rubidium hydrogen sulfide in P21/m, no. 11 was studied in PBEsol, where its mean Rb-site bond distance (CN = 10) equals 3.316 angstrom.